{"formula": "Ni2Pd5Sn", "sg": "P4/mmm", "case": "double counting: fixed, bands: r2scan, kelvin: 600", "xc": "r²SCAN+DMFT at 600 K with a fixed double counting", "magnetic-ion character at the poorer band edge in DMFT, set to 0 if gapless or if a wide band determines the gap [%]": 0.00}
{"formula": "Cs4NaPbNS3", "sg": "P-1", "xc": "r2SCAN meta-GGA", "calculated direct band gap [eV]": 0.77}